Formula	System	Functional	Remark	Result
HfCl3 adsorbate on the Hf/N-terminated HfN(100) facet	-	rev-vdW-DF2	this method missed its lab check	adsorption energy, with more negative values meaning stronger binding -4.05 eV; energy of formation from Hf(s), HCl(g) and H2(g) -6.61 eV
SiMe3(OH) adsorbed on bare Ru(0001)	coverage 0.99 per nm², intact	vdW-DF2	the same calculation in r2SCAN+rVV10 missed its lab check	Ead (negative values indicate attraction to the surface) -0.69 eV
adsorbed NH3 on Si-terminated NbSi2(10-12)	-	RPBE//rev-vdW-DF2	the same calculation in rev-vdW-DF2 missed its lab check	adsorption energy, with more negative values meaning stronger binding -0.46 eV
NEt3 adsorbed on Si(100)-(2×1), with one OH and one H on each dimer, and every OH on the same side of the row	coverage 0.85 × 10¹⁴ cm⁻², molecular state	r2SCAN+rVV10	not checked against measurements	Ead (negative values indicate attraction to the surface) -0.89 eV
SiH4 on GaN(0001) where there are three Cl to every four outermost Ga atoms	coverage 0.95 × 10¹⁴ cm⁻², molecular state	HSE06-D3//r2SCAN+rVV10	not checked against measurements; the slab has an unscreened polarization field	Ead (negative values indicate attraction to the surface) -0.22 eV
C2H4 on δ-Ni2Si(100), Ni-terminated, in the b < a < c axis setting	-	optB88-vdW//rev-vdW-DF2	the same calculation in rev-vdW-DF2 missed its lab check	adsorption energy, with more negative values meaning stronger binding -1.32 eV; formation energy w.r.t. CH4(g) + H2(g) 1.00 eV
ethylenediamine adsorbed on α-cristobalite SiO2(101) with 4.9 single silanols per nm²	coverage 0.61 × 10¹⁴ cm⁻², molecular state	r2SCAN+rVV10	this method missed its lab check	Ead (negative values indicate attraction to the surface) -1.16 eV
SiH3CH3/C54-TiSi2(111) (Si-terminated)	-	optB88-vdW//rev-vdW-DF2	the same calculation in rev-vdW-DF2 missed its lab check	adsorption energy, with more negative values meaning stronger binding -0.43 eV; formation energy w.r.t. CH4(g) + SiH4(g) + H2(g) -0.18 eV
HfCl4/a-Al2O3, clean amorphous surface	coverage 0.90 × 10¹⁴ cm⁻², molecular state	r2SCAN+rVV10	not checked against measurements; one small patch, and a learned potential made the glass; at best metastable, as a reacted form is lower in r2SCAN+rVV10	Ead (negative values indicate attraction to the surface) -3.08 eV
MeCHO adsorbed on TiN(111), with a full layer of NH in the places of the next N	coverage 1.08 × 10¹⁴ cm⁻², molecular state	rev-vdW-DF2	not checked against measurements; an idealized termination	Ead (negative values indicate attraction to the surface) -0.28 eV
SiMe4 adsorbed on β-Si3N4(0001) with 6.0 F and 6.0 NH per nm²	coverage 0.67 × 10¹⁴ cm⁻², molecular state	ωB97M-V//r2SCAN+rVV10	not checked against measurements	Ead (negative values indicate attraction to the surface) -0.40 eV
H2O adsorbed on Ir(111)	-	r2SCAN+rVV10//rev-vdW-DF2	the same calculation in rev-vdW-DF2 missed its lab check	adsorption energy, with more negative values meaning stronger binding -0.70 eV